compound  space group  system  functional  calculated lowest direct bandgap [eV]
Rb2ZrBr6  Fm-3m  (111) surface, 12.3 Å film  evGW0@r²SCAN  6.266
HfZr₂TiS₈  P2  two-dimensional crystal, layer number N = 1  HSE06+D3  1.659